Computed values

tetragonal TiNi [P4/mmm] by DFT-PBEsol -> density of states within about 0.4 eV of the Fermi energy 1.341 states/eV per atom, direction-averaged ωp 6.022 eV, ħω_p,ab 5.936 eV, intraband plasma frequency ωp (E ∥ c) 6.189 eV, direction-averaged ρλ 5.143 10⁻¹⁶ Ω m², in-plane ρλ product 5.256 10⁻¹⁶ Ω m²
trigonal WMoAl10 [P312], Fe on the Al site (Fe(Al)) (site 5 of 5), 1 in 40 by DFT-PBE -> density of states within about 0.4 eV of the Fermi energy 0.260 states/eV per atom, degree of spin polarisation around EF -3.50 %, highest spin moment of any atom 2.291 μ_B